1. trigonal Ga2Al4As3Sb3 (P3m1): TASK theoretical energy gap 0.60 eV
2. hexagonal NaGaAsH (P63mc): DD-RSH-CAM theoretical energy gap 2.30 eV